Simulation summary

an O vacancy with added N near the interface of amorphous SiO2 on amorphous InGaZnO4, 1.3 Å into the amorphous InGaZnO4 from interface 1 | HISS (remark: one site in one model; a lower structure may be missing; the passivant doesn't stay bonded at the defect; includes a wider rearrangement of the stack; an unsure charge correction; not checked against measurements) | binding energy (positive if bound) relative to a free N atom (Fermi level at the VBM of amorphous InGaZnO4): 9.52 eV | binding energy (positive if bound) relative to a free N atom (Fermi level at mid-gap of amorphous InGaZnO4): 4.20 eV
near-interface V_O–N complex for a-Al2O3 on ZnO(11-20), 0.5 Å into the a-Al2O3 from interface 1 | HSE06 (remark: one site in one model; not checked against measurements) | binding energy (positive if bound) relative to a free N atom (charge 0 before and after): 5.72 eV
an O vacancy with added N near the interface of amorphous HfO2 on amorphous SiO2, 5.5 Å into the amorphous HfO2 from interface 1 | HISS (remark: one site in one model; not checked against measurements) | binding energy (positive if bound) relative to a free N atom (charge +1 before and after): 3.30 eV | binding energy (positive if bound) relative to a free N atom (charge 0 before and after): 5.93 eV | binding energy (positive if bound) relative to a free N atom (Fermi level at the CBM of amorphous HfO2): 9.20 eV
near-interface V_O–N defect in the Al2O3/Al0.25Ga0.75N(0001) stack, depth 0.8 Å in a-Al2O3 from interface 1 with the Ga face (0001) of Al0.25Ga0.75N | HSE06 (remark: one site in one model; a nearby site is lower; a lower state of another sort isn't counted; a lower structure may be missing; not checked against measurements) | binding energy (positive if bound) relative to a free N atom (charge +2 before and after): 2.25 eV | binding energy (positive if bound) relative to a free N atom (Fermi level at mid-gap of Al0.25Ga0.75N): 4.04 eV
an O vacancy with added N near the interface of amorphous HfO2 on amorphous InGa3Zn2O8, 0.7 Å into the amorphous InGa3Zn2O8 from interface 1 | HISS (remark: one site in one model; a nearby site is lower; a lower state of another sort isn't counted; a lower structure may be missing; includes a wider rearrangement of the stack; an unsure charge correction; not checked against measurements) | binding energy (positive if bound) relative to a free N atom (Fermi level at the VBM of amorphous InGa3Zn2O8): 11.68 eV | binding energy (positive if bound) relative to a free N atom (Fermi level at mid-gap of amorphous InGa3Zn2O8): 5.97 eV
near-interface V_O–N defect in the HfO2/GaN(0001) stack, depth 0.8 Å in a-HfO2 from interface 1 with the Ga face (0001) of GaN | HSE06 (remark: one site in one model; not checked against measurements) | binding energy (positive if bound) relative to a free N atom (charge -1 before and after): 8.30 eV
V_O–N complex near the a-HfO2/a-InGaZn4O7 interface, 0.2 Å into the a-HfO2 from interface 1 | HISS (remark: one site in one model; the defect moves or rebonds away from this site; a lower structure may be missing; includes a wider rearrangement of the stack; not checked against measurements) | binding energy (positive if bound) relative to a free N atom (charge +2 before and after): 1.99 eV
vacant O site with N introduced at the defect near the boundary between Si4O5N2 and (001)-oriented Si, 0.3 Å into the a-Si4O5N2 from interface 1 | HISS (remark: one site in one model; not checked against measurements) | binding energy (positive if bound) relative to a free N atom (charge 0 before and after): 4.83 eV | binding energy (positive if bound) relative to a free N atom (Fermi level at the VBM of Si): 4.87 eV | binding energy (positive if bound) relative to a free N atom (Fermi level at mid-gap of Si): 5.21 eV | binding energy (positive if bound) relative to a free N atom (Fermi level at the CBM of Si): 5.91 eV